Calculations on B diffusion along the Σ7 (321)[-111] symmetric tilt grain boundary in bcc W with DFT (r2SCAN) (remark: this method missed its lab check) yield an excess energy of B on a substitutional site over the most favorable B configuration there of 1.93 eV and an E(B_i) − E(most stable B state there) of 0.00 eV.